[HSE06 ΔSCF on r2SCAN geometries] low-density a-InGaZnO₄ model with ρ = 4.75 g·cm⁻³, In atom (neighbours O at 2.14, 2.17, 2.17, 2.22 and 2.52 Å; H at 1.83 Å; nearest metal Zn at 2.99 Å; 1.83 Å from the defect) at an O vacancy holding one H (charge -1; as H on metal; the missing O was bonded to 3 In; nearest metals In at 2.0 Å, In at 2.2 Å, In at 2.3 Å, Ga at 3.2 Å and Zn at 3.6 Å) (remark: not checked against measurements; a learned potential made the glass; it may ionize in a larger cell; metals trap two of the electrons, and in HSE06 such forms are almost never as stable as charge +1; without the cell's charged background, about 0.2 eV higher per unit of positive charge): In 3d XPS binding energy shift vs. the mean over In atoms in the defect-free film = 0.08 eV